At the r2SCAN+rVV10 level, the band of the umbrella of SiH3 bonded to Si (2 modes per cell) at the reacting site after the step Si2H6(g) → SiH3* + SiH3* (at the two atoms of one dimer (bare Si and bare Si)) on Si(001)-2×1 with adsorbed H on all spectator sites (lateral cell size 2.4 nm²) (remark: the product may have lower forms) shows a harmonic frequency ω of the band's lowest-frequency mode of 850 cm⁻¹, a ν̃_harm of the band's highest-wavenumber component of 866 cm⁻¹, a harmonic vibrational frequency for an electric field normal to the surface of 866 cm⁻¹ and a harmonic frequency ω as probed by a surface-parallel IR field of 850 cm⁻¹. According to r2SCAN+rVV10, the band of the symmetric C-H stretch of CH3 bonded to N (2 modes per cell) at the reacting site after the step O-H* + SiMe3(NMe2) → O-SiMe2(NMe2)* + CH4 on amorphous SiO₂ with 4.1 OH/nm² (lateral cell size 1.5 nm²) (remark: such values missed their lab check in r2SCAN+rVV10; one small patch, and a learned potential made the glass; noisy force constants; the product may have lower forms) has a harmonic frequency ω of the band's lowest-frequency mode of 2967 cm⁻¹ and a ν̃_harm of the band's highest-wavenumber component of 2989 cm⁻¹. At the r2SCAN+rVV10 level, the band of the scissor of NH2 bonded to Si (6 modes per cell) at the reacting site after the step N-H* + MoCl5 → N-MoCl4* + HCl on (0001)-oriented β-Si₃N₄ with 6.0 NH₂ and 6.0 NH surface species per nm² (lateral cell size 1.5 nm²) (remark: such values missed their lab check in r2SCAN+rVV10; the product may have lower forms) shows a harmonic frequency ω of the band's lowest-frequency mode of 1534 cm⁻¹ and a ν̃_harm of the band's highest-wavenumber component of 1556 cm⁻¹.